formula & space group & case & theory & remark & result \\
\hline
Ni$_{2}$SrK$_{2}$S$_{4}$ & C2/m & - & DFT-r2SCAN & - & average DOS within approximately ±0.4 eV of the Fermi level 0.401 states/eV per atom; spin polarization near E$_{F}$ -22.68 %; largest atomic spin magnetic moment 1.156 Bohr magnetons \\
ThLi$_{2}$Rb$_{2}$O$_{4}$ & C2/m & - & DFT-PBEsol & without LO-TO splitting & top zone-centre optical mode 559 cm-1 \\
GaCu$_{2}$LaGe & I4mm & - & DFT-PBEsol & without LO-TO splitting & top zone-centre optical mode 217 cm-1 \\
Sc6SiGeC2 & Fm-3m & +1.6% biaxial strain in the (001) plane, other dimensions held & DFT-PBEsol & - & frequency of the lowest Γ-point optical mode (negative values denote imaginary frequencies) 81.46 cm-1 \\